1. a rearranged form of fluorinated rutile TiO2(110), with terminal F and bridging F, after replacing 1.7 O per nm² by 2 F each, 1.15 nm² cell: r²SCAN+rVV10 (remark: a rebuilt layer, which a real surface needn't reach; sensitive to the slab's thickness) broken back-bond count per simulation cell 1
2. free-standing (111) slab of polar orthorhombic (Pca21) HfO2 with 5 cation layers, polar axis c, with 3 H2O taken up on each face per 45 Å² cell: one-shot HSE06 on r²SCAN+rVV10 orbitals and geometries (remark: this method missed its lab check; sensitive to the arrangement of H; the k-mesh can miss a band edge) IP (bulk VBM, P⁺ surface) 6.27 eV, ionisation energy I from bulk Ev at the surface with negative bound charge 8.37 eV
3. InN(0001)-2x2 (N adatoms, otherwise H-covered), reaction NH2* + H* → NH3(g) (recombinative desorption) at an adatom and the nearest rest atom (N-H and In-NH2), 1.30 nm² cell: HSE06-D3(BJ)//r²SCAN+rVV10 (remark: r2SCAN+rVV10 missed its lab check on barriers; a structure isn't fully relaxed) overall energy barrier including desorption (largest rise from any state to a later one) 2.86 eV
4. CH3N(CH2)CH2(ads) → CH3N(CH)CH2(ads) + H(ads) on the Mo(110) surface: optB88-vdW//rev-vdW-DF2 (remark: the same calculation in rev-vdW-DF2 missed its lab check) Ea from the adsorbed reactant 0.64 eV
5. gaseous Hf(OH)3, name: trihydroxohafnium: binary-encounter-Bethe (BEB) theory on Hartree-Fock orbitals with an ωB97M-V threshold (remark: not checked against measurements; Hartree-Fock's electronic state may differ from DFT's) total electron ionization cross section at 8 eV 0.314 Å², total electron ionization cross section at 10 eV 0.733 Å², total electron ionization cross section at 12 eV 1.07 Å², total electron ionization cross section at 15 eV 1.89 Å², total electron ionization cross section at 20 eV 3.74 Å², total electron ionization cross section at 30 eV 6.49 Å²
6. ZrO2, tetragonal, S.G. P42/nmc, 6.25% of cation sites occupied by Ge, clamped to the polar phase's (001) plane at -3% biaxial strain, in its own lowest orientation, one quasi-random Zr30Ge2O64 cell: LDA (remark: not checked against measurements) minimum pseudocubic lattice parameter 4.848 Å, bpc (apc ≤ bpc ≤ cpc) 5.071 Å, longest cell edge in the pseudocubic setting 5.179 Å
7. dehydrated amorphous SiO2 with strained, exposed Si sites and 1.4 free OH/nm², surface Si atom (bonded to 4 O, and to N of the adsorbate; 1.0 Å below the adsorbate-free surface's top heavy atom) beside intact adsorbed HfCp(NMe2)3, coverage 0.69 per nm²: r²SCAN on r²SCAN+rVV10 geometries (remark: one small patch, and a learned potential made the glass; the surface is metastable, as it has a lower form; partly dissociated, with a bond stretched by over 18%) Q_Bader of Si (ground state) 3.19 e, Bader charge of Si with the core hole (hole charge included) 3.25 e
8. wurtzite AlN (P63mc), Ge on Al's site next to a vacancy of Al, charge -2, atom: N with 1 Ge at 1.79 Å and 2 Al at 1.82 Å, 1.8 Å from the defect: HSE06 ΔSCF on r²SCAN geometries (remark: such values missed their lab check) N 1s core-electron binding energy shift (ΔCEBE) relative to the pristine lattice -1.57 eV
9. amorphous In-Ga-Zn oxide (In:Ga:Zn = 1:1:4), O atom (bonded to 2 In, 1 Ga and 1 Zn; 2.95 Å from the defect) at an O vacancy (charge 0; the missing O was bonded to 1 In and 3 Zn; nearest metals Zn at 1.5 Å, Zn at 1.7 Å, Zn at 1.8 Å, In at 2.3 Å and Zn at 3.3 Å): r2SCAN (remark: such values missed their lab check; a learned potential made the glass) ¹⁷O quadrupolar coupling constant C_Q 2.06 MHz, electric-field-gradient (EFG) asymmetry η 0.73
10. reaction Rh(CH2CHCHCH2)(Cp)* → Rh(CH2CHCCH2)(Cp)* + H* on Rh(111): optB88-vdW//rev-vdW-DF2 (remark: this method puts whole depositions too far uphill) ΔrE for separately adsorbed species -0.59 eV
11. 2H-MoS2 (P63/mmc), As on S's site, with the pure elements as reservoirs: rev-vdW-DF2 with HSE06 band edges (remark: not checked against measurements) ΔHf (EF = E_VBM + Eg/2) 1.27 eV, ground-state defect charge for EF − EV = Eg/2 -1 e
12. Al2O3 (aluminum oxide) (R-3c, no. 167), decohesion between adjacent (10-10) planes, corundum-type structure, cut between atomic planes 1.15 Å apart, with O outermost on both sides: r2SCAN (remark: not checked against measurements) unrelaxed work of separation (both surfaces combined) 7.76 J/m², theoretical cohesive strength for rigid-block separation 56.2 GPa, opening δ at σ_max 0.52 Å, ideal work of separation per severed bond (no relaxation) 1.87 eV
13. gas-phase reaction Pt(thd)2 → Pt(thd) + thd, thd: 2,2,6,6-tetramethyl-3,5-heptanedionato: a collision-limit estimate on r²SCAN-D4//PBE0-D3(BJ) (remark: not checked against measurements) maximum possible log10 k∞ at 200 °C, k∞ in s⁻¹ -30.3, maximum possible log10 k∞ at 300 °C, k∞ in s⁻¹ -20.8, maximum possible log10 k∞ at 400 °C, k∞ in s⁻¹ -14.2
14. gas-phase ion-pair formation e⁻ + Si(iPr)F3 → Si(iPr)F2⁺ + F⁻ + e⁻: B2GP-PLYP-D3(BJ)//ωB97X-D3(BJ) (remark: not checked against measurements) 0 K thermochemical limit for the reaction 10.98 eV
15. Si in place of one Pd atom in the top plane of the Pd(100) surface: rev-vdW-DF2 h_Si above the clean-surface top atomic plane -0.36 Å, shift of Si from its lattice site 0.36 Å, minimum Si–Pd interatomic distance 2.49 Å, Bader net atomic charge Q(Si) 0.87 e, maximum atomic displacement d_max in the host 0.33 Å
16. reaction 5/2 RuSi(s) + [RuF5]2(g) → 9/2 Ru(s) + 5/2 SiF4(g): optB88-vdW//rev-vdW-DF2 (remark: this method missed its lab check, putting depositions too far uphill) electronic reaction energy ΔEr -16.63 eV, reaction free energy at 200 °C with each gas at 1 bar -17.57 eV, reaction free energy at 300 °C with each gas at 1 bar -17.76 eV, reaction free energy at 400 °C with each gas at 1 bar -17.94 eV
17. SiO2 on a Si(111) substrate (model #2), Si dangling bond (backed by three Si, a centre of the Pb family) near the interface, 1.6 Å into the Si from interface 1, Fermi level at the VBM of Si, against H2 molecules: r2SCAN (remark: one site in one model; not checked against measurements) defect formation energy with the hydrogen-passivated site as the starting structure, charge +1 1.34 eV, defect formation energy with the hydrogen-passivated site as the starting structure, charge 0 1.15 eV, defect formation energy with the hydrogen-passivated site as the starting structure, charge -1 1.83 eV
18. amorphous In-Ga-Zn oxide (In:Ga:Zn = 4:1:1), O atom (of a hydroxyl; neighbours In at 2.24 Å (which has 6 O), In at 2.25 Å (6 O), In at 2.46 Å (5 O); H at 0.972 Å; 0.97 Å from the defect) at an O vacancy holding two H (charge +2; as one H on metal and a hydroxyl; the missing O was bonded to 4 In; nearest metals In at 2.1 Å, In at 2.2 Å, In at 2.3 Å, In at 2.7 Å and In at 3.6 Å): HSE06 on r²SCAN geometries (remark: such values missed their lab check; a learned potential made the glass; includes a lasting rearrangement of the glass) ¹⁷O quadrupolar coupling constant C_Q -6.11 MHz, electric-field-gradient (EFG) asymmetry η 0.46
19. β-Si3N4(0001) with 6.0 OH and 6.0 NH per nm², etch step (*N)2(*NH)Si(OH) + H2O(g) → (*N)2Si(OH)2···*NH2 (H2O adding across the Si-N back bond (to *NH), with a neighbouring group of the surface as the proton's relay), 1.50 nm² cell: r²SCAN+rVV10 (remark: the surface is metastable, as it has a lower form; charges from the smooth valence density) transition-state Bader charge summed over all atoms of the incoming gas -0.11 e, Bader charge summed over all atoms from the incoming gas in the adsorbed-product configuration -0.15 e
20. amorphous InGaZnO4 (cooled at 3 K/ps), O atom (bonded to 1 In, 1 Ga and 1 Zn; 2.96 Å from the defect) at interstitial H (charge +1; as a hydroxyl; nearest metals Zn at 2.4 Å, In at 2.6 Å, In at 2.7 Å, In at 2.8 Å and In at 2.8 Å): LAK on r²SCAN geometries (remark: such values missed their lab check; a learned potential made the glass) ¹⁷O quadrupolar coupling constant C_Q 5.02 MHz
21. wurtzite AlN with 33.3% Lu on the cation sublattice, (0001) film at +2% biaxial strain, one quasi-random Al32Lu16N48 cell, single domain: r2SCAN (remark: not checked against measurements) 33 component of the piezoelectric stress tensor e 2.61 C m⁻², 31 component of the piezoelectric stress tensor e -0.67 C m⁻², 15 component of the piezoelectric stress tensor e -0.16 C m⁻², substrate-clamped piezoelectric coefficient (e31,f) -2.25 C m⁻²
22. bilayer of a-HfO2 on top of a-SiO2, O atom (bonded to 1 Si at 1.59 Å and 1 Hf at 2.10 Å with an angle of 127°; 0.6 Å into the amorphous HfO2 from the interface) in a stack: HSE06 (remark: one small model of the interface) ground-state IAO charge of O -0.91 e
23. layered hexagonal Al0.67Sc0.33N alloyed with B (16.7% of the cation sublattice), flat layers imposed, clamped to the wurtzite phase's (0001) plane at -2% biaxial strain, one quasi-random Al24Sc16B8N48 cell: HSE06 on r²SCAN+rVV10 geometries (remark: not checked against measurements) top of the valence band relative to that in the wurtzite film after aligning at the anion sites 0.29 eV, lowest unoccupied level with respect to that of the wurtzite film, using the anions for alignment -0.04 eV
24. the reaction SiF3N(CH3)2* → N(CH3)2* + SiF3* on Ni-terminated δ-Ni2Si(100) (axes b < a < c): rev-vdW-DF2 (remark: this method missed its lab check; DFT didn't follow the whole path) Ea from the adsorbed reactant 0.94 eV, ETS relative to the gas-phase reactant -0.16 eV
25. an O vacancy holding two H in amorphous In-Zn oxide (In:Zn = 1:1), mean over sites: r2SCAN (remark: a learned potential made the glass; not checked against measurements) reaction energy of H2 gas with the vacancy to fill it, per H atom, charge 0 empty and 0 filled, Fermi level at the conduction band edge (CBM), negative if favorable 0.31 eV, reaction energy of H2 gas with the vacancy to fill it, per H atom, charge +2 empty and 0 filled, Fermi level at the conduction band edge (CBM), negative if favorable 0.76 eV
26. 5-layer stack of WSe2 in AbA BcB CbC AcA CaC stacking, sites lettered from the bottom, anions in capitals: r²SCAN+rVV10 (remark: not checked against measurements) computed energy gap 1.2 eV
27. the reaction CH3C(CH)CHC(CH3)CH2O* + O* → CH3C(C)CHC(CH3)CH2O* + OH* on Ru(0001): optB88-vdW//rev-vdW-DF2 (remark: the same calculation in rev-vdW-DF2 missed its lab check) transition-state energy relative to the separately adsorbed reactants 1.46 eV
28. reaction TaF5(g) + 39/4 SiH2Cl2(g) → TaSi2(s) + 5/4 SiF4(g) + 13/2 SiHCl3(g) + 13/2 H2(g): optB88-vdW//rev-vdW-DF2 (remark: this method missed its lab check, putting depositions too far uphill) electronic reaction energy ΔEr -2.54 eV, reaction free energy at 200 °C with each gas at 1 bar -3.85 eV, reaction free energy at 300 °C with each gas at 1 bar -4.07 eV, reaction free energy at 400 °C with each gas at 1 bar -4.31 eV
29. In-Ga-O in the amorphous phase (In:Ga at. ratio 1:5), O atom (neighbours Ga at 1.84 Å (which has 4 O), Ga at 1.99 Å (5 O), In at 2.19 Å (5 O); H at 1.93 Å; 1.93 Å from the defect) at interstitial H (charge 0; as H on metal; nearest metals Ga at 2.1 Å, Ga at 2.2 Å, Ga at 2.9 Å, Ga at 2.9 Å and In at 3.1 Å): LAK on r²SCAN geometries (remark: a learned potential made the glass; the structure isn't a minimum in HSE06; this form is never the stable one in HSE06) s-like net spin within the atom's PAW radius 0.009 electrons, np↑ − np↓ within the atomic PAW sphere 0.190 electrons
30. electron-induced dipolar dissociation of gaseous AgCl(CO) into Cl⁻ and Ag(CO)⁺: CCSD(T)//ωB97X-D3(BJ) (remark: not checked against measurements) 0 K thermochemical limit for the reaction 7.20 eV
31. the third transition state in the aqueous cleavage of the Si-O bond of Si(NH2)2(OH)-OSiH3 (a cluster model of silicon oxynitride) by H3PO4, 3 further explicit waters, etchant at 1 mol/L, associative path; at this point: Si-O forms: B3LYP-D4/C-PCM Si–O_LG distance (LG: leaving group) 1.665 Å, imaginary frequency magnitude 158 cm-1, internuclear distance of the nascent Si–O bond 2.300 Å, angle between the forming bond and the leaving-group bond 168 degrees
32. adsorbed Cu cluster of size n = 4 on Si(111) whose top Si atoms each carry one H, unreacted with the surface: HSE06+D3(BJ)//r²SCAN+rVV10 (remark: the same calculation in r2SCAN+rVV10 missed its lab check; rests on an intact structure that is metastable against reacting with the surface) energy of the heaped or upright form less the flat-lying form 0.24 eV